Ag2HgI2 [R-3m] / G0W0 from r2SCAN (with r2SCAN's spin-orbit coupling added) / computed min. direct gap (G0W0, incl. SOC): 2.38 eV / computed difference between the direct and fundamental band gaps (G0W0+SOC): 0.03 eV
orthorhombic Mn3Ru [Cmcm] / DFT-r2SCAN / lowest E_f (antisite pair): 0.56 eV